- α-cristobalite SiO2(101) with 4.9 single silanols per nm², ordered monolayer of the silanetriol C2H8O3Si (O-H* + R-Si(OH)3 → O-Si(OH)2R* + H2O, R = ethyl), 2.45 molecules per nm², 1 per cell: r2SCAN+rVV10 on rev-vdW-DF2 geometries (remark: not checked against measurements; the silanes aren't cross-linked) reaction energy per molecule (from the uncoated surface and the gas, negative if favourable) -0.98 eV
- In-Ga-Zn oxide (amorphous, 5:1:6 metal atomic ratio), O atom (neighbours Zn at 1.97 Å (which has 4 O), Zn at 2.04 Å (4 O), In at 2.13 Å (4 O), In at 2.27 Å (6 O); 2.62 Å from the defect) at an O vacancy holding one H (charge +1; as H on metal; the missing O was bonded to 1 In, 1 Ga and 1 Zn; nearest metals Ga at 1.8 Å, In at 2.0 Å, Zn at 2.8 Å, In at 3.4 Å and Zn at 3.7 Å): r2SCAN ΔSCF (remark: not checked against measurements; a learned potential made the glass; without the cell's charged background, about 0.2 eV higher per unit of positive charge) core-level O 1s binding-energy shift (relative to its element's mean in the defect-free film) 0.20 eV